Simulation summary

| formula | space group | case | method | remark | result |
|---|---|---|---|---|---|
| amorphous InGaZnO_x (In/Ga/Zn molar ratio 1/3/6) | - | O atom (bonded to 2 In and 1 Ga; 3.61 Å from the defect) at interstitial H (charge -1; as a hydroxyl; nearest metals Zn at 2.5 Å, Zn at 2.6 Å, In at 2.7 Å, Ga at 3.0 Å and Zn at 3.0 Å) | r2SCAN meta-GGA | not checked against measurements; a learned potential made the glass; it may ionize in a larger cell; metals trap two of the electrons, and in HSE06 such forms are almost never as stable as charge +1; includes a lasting rearrangement of the glass; without the cell's charged background, about 0.2 eV higher per unit of positive charge; with the core hole its sign may differ | initial-state O 1s binding-energy shift (relative to its element's mean in the defect-free film) 0.33 eV; initial-state O 1s binding-energy shift (relative to the same atom without the defect) -0.04 eV |
| a-InGaZnO₄ obtained at a quenching rate of 3 K ps⁻¹ | - | O atom (bonded to 1 In, 1 Ga and 1 Zn; 3.86 Å from the defect) at interstitial H (charge -1; as a hydroxyl; nearest metals In at 2.3 Å, Ga at 2.5 Å, In at 2.5 Å, Ga at 2.8 Å and Zn at 3.0 Å) | r2SCAN meta-GGA | such values missed their lab check; a learned potential made the glass; metals trap two of the electrons, and in HSE06 such forms are almost never as stable as charge +1 | quadrupole coupling C_Q of ¹⁷O 4.02 MHz; field-gradient asymmetry η 0.79 |
| Mo(110), with half a layer of O in threefold hollows (2×1) | - | Cl atom (in Cl4Mo; bonded to Mo; one of 2 alike) of reacted MoCl5 (split into Cl4Mo (on Mo and O) and Cl (on Mo)), coverage 0.89 per nm² | r2SCAN ΔSCF on r2SCAN+rVV10 geometries | not checked against measurements; other products may be lower | core-level Cl 2p3/2 binding-energy shift (relative to Cl bonded to H in gaseous HCl, after adding the adsorbate-free surface's work function) -4.92 eV; initial-state part of the Cl 2p3/2 shift (relative to Cl bonded to H in gaseous HCl, after adding the adsorbate-free surface's work function) -0.82 eV; final-state (screening) part of the Cl 2p3/2 shift (relative to Cl bonded to H in gaseous HCl, after adding the adsorbate-free surface's work function) -4.10 eV |
| gaseous MoClBr | - | name: bromochloromolybdenum | binary-encounter-Bethe (BEB) theory on Hartree-Fock orbitals with an ωB97M-V threshold | not checked against measurements; Hartree-Fock's electronic state may differ from DFT's | peak total electron-impact ionization cross section 11.9 Å²; electron energy at the peak of the ionization cross section 67 eV |
| corundum (Al₂O₃) | - | v_Al defect, spin-2 center in the +3 charge state, symmetry close to C1 | HSE06 hybrid DFT | a lower, rearranged state exists; the state is in doubt; the ground state is unsure | net spin on all the Al atoms -0.07 electrons; net spin on all the O atoms 4.07 electrons |
| amorphous InGaZnO_x (In/Ga/Zn molar ratio 2/1/2) | - | Ga atom (bonded to 4 O; 3.94 Å from the defect) at an O vacancy holding one H (charge +1; as H on metal; the missing O was bonded to 2 In and 2 Zn; nearest metals Zn at 1.8 Å, Zn at 1.9 Å, In at 2.2 Å, In at 2.6 Å and Ga at 3.4 Å) | r2SCAN meta-GGA | such values missed their lab check; a learned potential made the glass | quadrupole coupling C_Q of ⁷¹Ga -9.1 MHz; field-gradient asymmetry η 0.60 |
| methyl-terminated amorphous SiO₂ with residual OH (2.8 Si-CH₃ and 1.4 OH per nm²), a model of SiOCH | - | reaction O-H* + BuCN → O-(BuCN·H)* (BuCN = pentanenitrile), 10 Pa gas pressure, 1.45 nm² cell | transition-state theory on rev-vdW-DF2//r2SCAN+rVV10 | this method missed its lab check on sticking probabilities; one patch of a glass that a learned potential made; the product can fall back, so it assumes a further step that takes 1 s; the slab may have a lower form | log10 of the net rate per site in s⁻¹, ignoring competing reactions (150 °C) -14.7; log10 of the net rate per site in s⁻¹, ignoring competing reactions (250 °C) -12.1; log10 of the net rate per site in s⁻¹, ignoring competing reactions (350 °C) -10.7; log10 of the net rate per site in s⁻¹, ignoring competing reactions (450 °C) -11.2 |
| Ru(0001), with a full layer of H in fcc hollows | - | O atom (bonded to 3 Ru of the surface; accepting an H bond from O) of reacted O3 (split into H2O2 (with H2 from the slab, on Ru) and O (on Ru)), coverage 0.99 per nm² | r2SCAN on r2SCAN+rVV10 geometries | other products may be lower | Bader charge of O (ground state) -0.88 e; Bader charge of O (with the core hole, counting its charge) -0.67 e; adsorbate's gain of Bader electrons with the core hole (which overstates the charge transfer) 0.80 |
| Si(CH₃)₃(N(CH₃)₂) + AlCl₃ → SiCl(CH₃)₂(N(CH₃)₂) + Al(CH₃)Cl₂ (gas phase, ligand exchange) | - | - | PW6B95-D3(BJ)//ωB97X-D3(BJ) | not checked against measurements | activation enthalpy at 298 K (from separated reactants, singlet path) 43.5 kJ/mol |
| reaction O2* → 2 O* on Ir(111) precovered with 1.2 (MeCp) per nm² | - | simulation cell of 1.61 nm² in the surface plane | harmonic transition-state theory on optB88-vdW//rev-vdW-DF2 | the same calculation in rev-vdW-DF2 missed its lab check on clean surfaces' barriers | log10 of the forward rate constant in s⁻¹ (200 °C) 12.5; log10 of the forward rate constant in s⁻¹ (300 °C) 12.6; log10 of the forward rate constant in s⁻¹ (400 °C) 12.7; log10 of the backward rate constant in s⁻¹ (300 °C, per site at unit coverages) -6.7 |
| two-atom system of uncharged F and Ru in free space | - | lowest state found, referenced to the free atoms | scalar-relativistic CCSD(T) | not checked against measurements; less sure, as one determinant describes the pair poorly | interaction energy (1.6 Å apart) -2.615 eV |
| first intermediate of aqueous Si-N bond cleavage by H2O, assisted by H₃PO₄, in Si(NH₂)₃-NHSiF₃ (silicon nitride cluster model) | - | 3 further explicit waters, etchant at 1 mol/L, associative path; at this point: adduct | ωB97M-V/SMD//B3LYP-D4 | - | Si-N Wiberg bond order (bond to the leaving group) 0.72; intrinsic atomic orbital charge on the central Si 1.73 e; intrinsic atomic orbital charge on the leaving N -1.21 e; Si-O Wiberg bond order (new bond) 0.40 |
| amorphous HfO2 with 6.7 OH per nm² | - | reaction C4H10N* + H* → BuNH2 at a full inhibitor layer of butylamine (bound by BuNH2 + OH* → C4H10N* + H2O; 4.2 per nm²), 1.19 nm² cell | rev-vdW-DF2//r2SCAN+rVV10 | r2SCAN+rVV10 missed its lab check on layers' densities and losses; one patch of a glass that a learned potential made | activation barrier 0.66 eV; reaction energy (to the adsorbed products) 0.09 eV; reaction energy (to the separated products) 0.91 eV; desorption energy of the gaseous product 0.82 eV |
| bare Cu(111) | - | tricarbonyl(trimethylenemethane)ruthenium adsorbed on a full inhibitor layer of 1-hexyne (bound by BuCCH → C6H9* + ½ H2; 6.1 per nm²), less one molecule per cell,, 1.48 nm² cell, gas at 10 Pa | transition-state theory on r2SCAN+rVV10 | not checked against measurements; with estimated vibrations | log10 of the equilibrium fractional coverage by the intact molecule, ignoring reactions (250 °C) -9.8 |
| amorphous Si3N4 with 4.3 NH2 and 4.3 NH per nm² | - | reaction Mo(CO)6 → Mo(CO)5* + CO at a full inhibitor layer of benzotriazole (bound by benzotriazole + NH2* → C6H4N3* + NH3; 3.4 per nm²), less one molecule per cell,, 1.16 nm² cell | HSE06-D3(BJ)//r2SCAN+rVV10 | not checked against measurements; its edge-sharing tetrahedra may be unusually reactive; one patch of a glass that a learned potential made; the slab has a lower form | transition-state energy (relative to the separated reactants) 0.90 eV; activation barrier (from the adsorbed state) 1.64 eV; shift of the transition-state energy by the inhibitor (inhibited less uninhibited surface, each at its best site) 0.41 eV; reaction energy (from the separated reactants to the adsorbed products) 0.54 eV; reaction energy (from the separated reactants to the separated products) 0.16 eV |
| amorphous InGaZnO_x (In/Ga/Zn molar ratio 2/1/1) | - | O atom (of a hydroxyl; neighbours In at 2.17 Å (which has 6 O), In at 2.25 Å (6 O), In at 2.29 Å (6 O); H at 0.967 Å; 0.97 Å from the defect) at interstitial H (charge +1; as a hydroxyl; nearest metals In at 2.7 Å, In at 2.7 Å, In at 2.8 Å, In at 3.2 Å and Ga at 3.4 Å), broadening width 1 eV, energies corrected to reproduce the experimental peak in ZnO | r2SCAN with half a core hole | not checked against measurements; a learned potential made the glass | peak cross-section of the O K-edge absorption (1st of 2 peaks) 1.21 Mb; peak cross-section of the O K-edge absorption (2nd of 2 peaks) 1.12 Mb |
| gas-phase dissociation PH(tBu)⁻ → P(tBu) + H⁻ | - | - | ωB97M-V//ωB97X-D3(BJ) | not checked against measurements | dissociation energy at 0 K 3.62 eV |
| fourth transition state in the aqueous cleavage of the Si-O bond of SiF3-OB(OH)3⁻ (a cluster model of borosilicate glass) by HF2⁻ | - | 3 further explicit waters, etchant at 1 mol/L, associative path; at this point: Si-O breaks | ωB97M-V/SMD//B3LYP-D4 | continuum solvation is poor at so high a charge | Si-O Wiberg bond order (bond to the leaving group) 0.07; intrinsic atomic orbital charge on the central Si 2.02 e; intrinsic atomic orbital charge on the leaving O -0.80 e |
| substitutional La at the Si site in an amorphous SiO₂ stack between Ru(0001) electrodes with 1.1 extra O/nm² | - | interface #1, 9.6 Å from the electrode's outermost atomic layer, in amorphous SiO₂, CN = 4 (O), 10.5×10¹³/cm² | HSE06 hybrid DFT | one site in one model; includes a false magnetism of the electrode | charge state at the electrode's Fermi level -1 e; number of Bader electrons that the electrode gains from the defect -0.55; length of the La atom's shortest bond, to O 2.15 Å; Bader charge of the La atom 2.21 e |
| gaseous Ti(NMe2)(OH)2⁻ | - | singlet, anion of: (dimethylamido)dihydroxotitanium | r2SCAN-D4//ωB97X-D3(BJ) | a ground state's spin is unsure | electronic energy of the triplet relative to the singlet 0.10 eV |
| SiHCH3 adsorbed on Si/Ti-terminated C54-TiSi2(131) (axes a < b < c) | - | - | rev-vdW-DF2 | - | shortest bond from adsorbate Si to surface Si 2.35 Å; shortest bond from adsorbate Si to surface Ti 2.66 Å; shortest bond from adsorbate H to surface Ti 1.89 Å; C-H bond length within the adsorbate 1.10 Å; C-Si bond length within the adsorbate 1.89 Å; Si-H bond length within the adsorbate 1.68 Å |
| reaction Al(CH2CHCH2)(N(CH3)2)2* → Al(CH2CHCH2)(N(CH3)2)* + N(CH3)2* on Al/Rh-terminated RhAl(110) | - | - | rev-vdW-DF2 | - | Al-N distance in the transition state (breaking bond) 3.28 Å; magnitude of the transition state's imaginary frequency (rigid slab) 126 cm-1; net Bader charge on the adsorbate in the transition state -0.19 e; zero-point correction to the forward barrier -0.07 eV |
| added Cu atom in a-SiCN:H (H content 21 at.%) | - | net charge 0, mean of the cells | DD-PBE0 on r2SCAN geometries | not checked against measurements; the glass is a bond-switching model; charge or spin leaves the guest in some cells; the guest binds to a flaw of the glass in some cells; may be too low, as a lower state was found | barrier to migrate 10 Å from its lowest site 1.62 eV |
| the reaction Cu(acac)2* → Cu(CH3C(O)CHC(CH2)O)(acac)* + H* on Al-terminated θ-CuAl2(001) precovered with 15.9 Al per nm² | - | 1.83 nm² cell, acac: acetylacetonate | harmonic transition-state theory on r2SCAN+rVV10//rev-vdW-DF2 | the same calculation in rev-vdW-DF2 missed its lab check on clean surfaces' barriers; may be too fast, as any rise to the separated fragments isn't counted | log10 of the reaction probability per collision from the gas (300 °C) 0.0 |
| bare TiN(100) surface | - | reaction [C2H2N3]* + MoO2Cl2 → Cl* + [C2H2N3]MoO2Cl* at a full inhibitor layer of 1,2,4-triazole (bound by triazole → C2H2N3* + ½ H2; 5.6 per nm²), lateral cell area: 1.78 nm² | r2SCAN+rVV10 | not checked against measurements; from a constrained structure, not a true saddle | transition-state energy (relative to the separated reactants) 3.49 eV; activation barrier (from the adsorbed state) 4.48 eV |
| bare Si(100), with buckled dimers (p(2×2)) versus methylated amorphous SiO2 (a model of SiOCH), with 2.8 Si-CH3 and 1.4 OH per nm² | - | initial uptake of (tert-butyl)phosphine with no inhibitor, gas-phase precursor at a pressure of 10 Pa | transition-state theory on optB88-vdW//r2SCAN+rVV10 (no better than guessing on published processes) | r2SCAN+rVV10 missed its lab check on sticking probabilities; first steps on ideal surfaces, not a film's selectivity; one patch of a glass that a learned potential made; the limits are for a further step that takes 1 s or no time; the slab may have a lower form; this approach missed its lab check on selectivity; uptake on SiOCH may be too low; uptake on bare Si may be too low | lower limit of log10 of the uptake rate on bare Si over that on SiOCH (400 °C) 18.3; lower limit of log10 of the uptake rate on bare Si over that on SiOCH (500 °C) 15.1; lower limit of log10 of the uptake rate on bare Si over that on SiOCH (600 °C) 13.5; upper limit of log10 of the uptake rate on bare Si over that on SiOCH (400 °C) 20.4; upper limit of log10 of the uptake rate on bare Si over that on SiOCH (500 °C) 18.4; upper limit of log10 of the uptake rate on bare Si over that on SiOCH (600 °C) 16.9 |
| CH₃N(C)CH₂CH₂N on the mixed aluminum/nickel-terminated NiAl (110) surface | - | - | rev-vdW-DF2 | - | shortest bond from adsorbate C to surface Ni 1.89 Å; shortest bond from adsorbate C to surface Al 2.08 Å; shortest bond from adsorbate N to surface Al 1.89 Å; shortest bond from adsorbate N to surface Ni 2.04 Å; longest C-N bond length within the adsorbate 1.46 Å; C-C bond length within the adsorbate 1.54 Å |
| aqueous cleavage of the Si-O bond of Si(CH(CH3)2)(OH)2-OSiH3 (a cluster model of a low-k film or a silane's monolayer) by F⁻ | - | associative pathway, 3 additional explicit waters, etchant concentration 1 mol/L | B3LYP-D4/C-PCM | this method missed its lab check | Gibbs energy rise at 25 °C (between the two points that set ωB97M-V's barrier) 87.4 kJ/mol |
| near-interface V_O, monoclinic HfO₂(001) on amorphous SiO₂ | - | 2.5 Å into the monoclinic HfO2 from interface 1, total charge 0, reaction: among the atoms of the O vacancy + H2, a step that breaks Hf-H and forms Hf-H and Hf-H | HSE06 hybrid DFT | one path at one site in one model; a more direct path may be much lower; the start was held apart, and is no minimum; a doubtful saddle; no saddle lies above both ends; not checked against measurements | forward barrier 0.00 eV |
| H-terminated Si(001)-(2×1) except at the reaction site | - | reaction SiCl4(g) → SiCl3* + Cl* (dissociative adsorption) at the two atoms of one dimer (bare Ge and bare Ge), 2.36 nm² slab cell | r2SCAN+rVV10 | - | zero-point correction to the activation barrier (from the adsorbed state) -0.01 eV; zero-point correction to the transition-state energy (relative to the separated reactants) 0.00 eV; zero-point correction to the adsorption energy before reaction 0.01 eV; zero-point correction to the reaction energy (from the separated reactants to the product) 0.02 eV |
| HfZrO₄ | Pc, No. 7 | Hᵢ–F_O complex, polar orthorhombic phase, Hf and Zr in alternate (001) planes, charge -1, spin 1/2, on the O site with 1 Hf and 2 Zr at a mean 2.11 Å, about C1 symmetry, nucleus: F with 2 Hf at 2.08 to 2.68 Å, 1 H at 2.10 Å, 2 Zr at 2.15 to 2.50 Å and 1 O at 2.38 Å, part of the defect, 2.15 Å from the atom with the most spin | PBEsol on HSE06 geometries | this charge is never the stable one; in a test radical the isotropic part was over 25% off the all-electron value | isotropic ¹⁹F hyperfine coupling a 19.6 MHz; axial ¹⁹F hyperfine coupling b (A∥ = a + 2b) 19.2 MHz |
| Si dangling bond (backed by three N) with added Cl near the interface of SiO2 on Si3N4 | - | a-Si₃N₄ side of interface 1, d = 6.8 Å | HSE06 hybrid DFT | one site in one model | net spin moment (charge state 0) 0.00 μB; length of the Cl atom's shortest bond, to Si (charge state 0) 2.083 Å; intrinsic atomic orbital (IAO) charge of the Cl atom (charge state 0) -0.26 e |